Calculations on Ge on Zr's site next to interstitial O in monoclinic ZrO2 (space group P21/c) with PBE0 yield a (2+/+) level relative to the valence band maximum of 1.28 eV, a (+/0) level relative to the valence band maximum of 1.51 eV, a (0/2-) level relative to the valence band maximum of 2.90 eV and a (2-/4-) level relative to the valence band maximum of 4.38 eV.
With DFT (r2SCAN), we obtain for a (010)-oriented surface of CrB-type VB (V-terminated, with B beneath) a surface energy σ of 4.06 J/m^2.
Calculations on the (100) surface of CaYAuTe3 (space group P21/m) (ending in Te over Au, from the bulk band edges) with hybrid DFT (HSE06) yield an EA of 4.96 eV.
Calculations on the Li interstitial in trigonal SbI₃ with r²SCAN+rVV10 with HSE06 band edges (remark: further charges may be stable) yield a N_unpaired (q = +1) of 0.00 and a N_unpaired (q = 0) of 1.
Calculations on Zr on Sc's site in scheelite-type ScVO4 (space group I41/a) (in the growth that favours it most) with r²SCAN with HSE06 band edges (remark: further charges may be stable) yield a formation energy (EF = Eg/2) of -0.81 eV.
With DFT (r2SCAN), we obtain for a (312̄)-oriented surface of monoclinic Sc₄Se₃S₂ (space group C2/m) (Sc₄Se₃S₂-terminated, with Sc₄Se₃S₂ beneath) a shift of the outer Sc atoms toward the vacuum, relative to the slab midplane of -0.20 angstrom and a shift of the outer Se atoms toward the vacuum, relative to the slab midplane of 0.12 angstrom.
With DFT (r2SCAN), we obtain for a (100)-oriented surface of orthorhombic YAlGeO₅ (space group Pbam) (terminated by 2 O, with Ge, 2 O, Y and Al₂O₂ beneath) an ESS − EV (filled surface states) of 0.67 eV, a bulk CBM minus lowest unoccupied surface-state energy of 0.58 eV and an average surface stress (fxx + fyy)/2 (positive in tension) of 0.5 N/m.
Calculations on a (101)-oriented surface of tetragonal Ba₂ZnN₂ (space group I4/mmm) (Ba-terminated, with N beneath, from the bulk band edges) with DFT (r2SCAN) (remark: The ionisation energy lies outside the usual range, so it may be wrong) yield an ionization energy of 1.66 eV.
Calculations on a (021)-oriented surface of triclinic C₁₄H₁₈O₁₂S₂Zn (space group P1̄) (O-terminated, with 3 H beneath) with r²SCAN+rVV10 yield a computed electronic band gap of the surface of 2.45 eV.
With DD-RSH-CAM, we obtain for an O vacancy in monoclinic Tm₄O₄(BO₃)Cl (space group P2₁/c) (site 4e at 0.08 0.62 0.59) (remark: further charges may be stable; 4f levels left out) a (2+/+) level relative to the valence band maximum of 4.99 eV, a (2+/+) level's depth below the conduction band minimum of 3.08 eV, a (+/0) level relative to the valence band maximum of 5.59 eV, a (+/0) level's depth below the conduction band minimum of 2.48 eV, a (0/-) level relative to the valence band maximum of 6.89 eV and a (0/-) level's depth below the conduction band minimum of 1.19 eV.
With r²SCAN with HSE06 band edges, we obtain for an O vacancy in cristobalite-type BPO₄ (remark: further charges may be stable) a N_unpaired (q = +2) of 0.00, a N_unpaired (q = +1) of 1 and a N_unpaired (q = 0) of 0.00.
With DD-RSH-CAM, we obtain for a substitutional Cl impurity at the Se site in monoclinic OsSbSe (space group P2₁/c) (remark: further charges may be stable) a (+/0) level relative to the valence band maximum of 0.84 eV, a (+/0) level's depth below the conduction band minimum of 0.78 eV, a (0/-) level relative to the valence band maximum of 1.03 eV and a (0/-) level's depth below the conduction band minimum of 0.59 eV.